ZrGe [Pnma], Sb substituting for Ge, 1 in 16; r2SCAN+SOC (remark: doubtful: it includes the strain energy of another functional's geometry); substitutional energy 1.06 eV
cubic Au-Sn-Bi compound AuSnBi [#216], (110) slab, 7.2 Å thick; r2SCAN; mean nearest-neighbour distance 2.857 angstrom; height difference between the highest and lowest nuclei in the film 5.001 angstrom; minimum distance between any two atoms 2.767 angstrom
triclinic ordered SrHf$_{0.75}$Zr$_{0.25}$O$_3$ [#2]; vdW-DF2; computed largest energy gap near the Fermi level 4.200 eV; computed HOMO-LUMO energy gap ΔE$_{HL}$ 4.200 eV
tetragonal Zr-Nb-Au compound Zr$_2$NbAu [#123]; LDA; computed band gap 0.00 eV
tetragonal Zr-Nb-Pt compound Zr$_2$NbPt$_9$ [#123], neutral platinum vacancy (site 3 of 4), 24-atom host supercell; HSE06 (remark: doubtful: the average over energy may be far from the value at the Fermi level itself, and can even change the other way); electronic DOS in a window of about ±0.4 eV centered on the Fermi energy 0.412 states/eV per atom
tetragonal La-Sc-Al compound LaScAl$_2$ [#123], (110) slab, 12.5 Å thick; LDA; work function Φ 3.51 eV
rhombohedral AsCuGeSe [#160], neutral copper-on-arsenic antisite, 28-atom host supercell; r2SCAN; electronic DOS in a window of about ±0.4 eV centered on the Fermi energy 0.237 states/eV per atom
monoclinic Ga$_6$P$_5$Sb [#8], (010) slab, 17.6 Å thick; r2SCAN; ionisation energy 4.90 eV
trigonal MoSe$_3$TeV [#156], vanadium-site iron, 1 in every 4 substituted; r2SCAN+rVV10 (remark: doubtful: the run may have ended in a false, metastable or unconverged electronic or spin state); spin polarization around the Fermi energy -0.33 %; total spin magnetic moment of the cell 2.947 μ_B; highest spin moment of any atom 1.548 μ_B
Sc2CoAs [Amm2]; r2SCAN+rVV10; volume 17.2 A^3/atom
Ga2AsSb [P21], (100) surface, 11.4 Å film; r2SCAN; work function Φ 4.56 eV
BeCdSe2 [Pmc21], As substituting for Se (site 1 of 2), 1 in 16; mBEEF (remark: doubtful: it includes the strain energy of another functional's geometry); substitutional energy 2.29 eV
trigonal hafnium titanium molybdenum nitride (HfTi$_2$MoN$_4$) [#164], (11-20) slab, 4.4 Å thick; optB88-vdW; electronic DOS in a window of about ±0.2 eV centered on the Fermi energy 0.799 states/eV per atom
hexagonal BiC$_2$InNb$_4$ [#187], (11-20) slab, 6.5 Å thick; HSE06; computed band gap 0.00 eV
Sc4In2AlN7 [Cm], neutral Sc vacancy (site 1 of 4), 42-atom cell; LDA; highest spin moment of any atom 0.484 μ_B
orthorhombic Ca-Mg-In compound Ca$_3$MgIn [#63], (001) slab, 8.2 Å thick; r2SCAN; work function Φ 3.19 eV
monoclinic palladium nickel fluoride (Pd$_2$NiF$_8$) [#12], (100) slab, 4.5 Å thick; r2SCAN (remark: not the ground state); γ$_{surf}$ 0.85 J m⁻²
rhombohedral scandium iron germanide (ScFe$_6$Ge$_4$) [#166], germanium-site aluminum (10-fold site), 1 in every 16 substituted; PBEsol (remark: not the ground state); substitutional energy 0.01 eV
tetragonal Mg-In-Al compound MgInAl [#129], (100) slab, 10.8 Å thick; HSE06; work function Φ 3.90 eV
CrRuIrGa, (110) film, about 10 Å thick; PBEsol (remark: not the ground state); net magnetic moment μ 0.46 μB per atom
Cu8Sb, (110) film, about 11 Å thick, with Au for the outermost Cu; r2SCAN (remark: doubtful); electronic DOS in a window of about ±0.2 eV centered on the Fermi energy 0.318 states/eV per atom
hexagonal V-Rh compound VRh$_3$ [#194], (0001) slab, 8.5 Å thick; r2SCAN; electronic DOS in a window of about ±0.2 eV centered on the Fermi energy 1.138 states/eV per atom
tetragonal Sc-Hf-In compound Sc$_2$HfIn$_3$ [#123], (110) slab, 4.5 Å thick; HSE06; computed band gap 0.00 eV
tetragonal Au-Cu-Bi compound Au$_5$CuBi [#123], bismuth-site germanium, 1 in every 4 substituted; PBEsol; substitutional energy 0.55 eV
tetragonal Ag$_2$GeTe$_4$Zn [#121]; r2SCAN; cell length a 6.149 angstrom; c lattice constant 12.96 angstrom
MnPdNiGa [I-4m2]; PBEsol; E$_{form}$ -0.33 eV per atom
ScCu9In2 [C2/m], neutral Cu-on-In antisite, 36-atom cell, from the pure elements; r2SCAN; ΔE$_f$ 0.62 eV
monoclinic iridium germanide (IrGe$_4$) [#15], neutral iridium vacancy, in the iridium-rich limit, using a cell of 30 atoms; r2SCAN (remark: doubtful: the cells may differ in a second way, such as a distortion that only some of them made, so their differences needn't come from the stated change); ΔE$_f$ 2.18 eV
monoclinic Ag-In-Sn compound Ag$_5$InSn [#15], indium-site mercury, 1 in every 4 substituted; OFR2 (remark: doubtful: it includes the strain energy of another functional's geometry); substitutional energy 0.20 eV
monoclinic Hf$_2$PtSe$_4$Te$_2$ [#8], 2D sheet, 2 monolayers; LDA (remark: doubtful); ionisation energy 4.89 eV
hexagonal Y-Ru-In compound Y$_2$RuIn$_3$ [#194], (10-10) slab, 5.0 Å thick; r2SCAN+SOC; electronic DOS in a window of about ±0.2 eV centered on the Fermi energy 0.736 states/eV per atom
monoclinic strontium calcium iodide (Sr$_2$CaI$_6$) [#12], 2D sheet, 2 monolayers; HSE06+D3; computed band gap 5.03 eV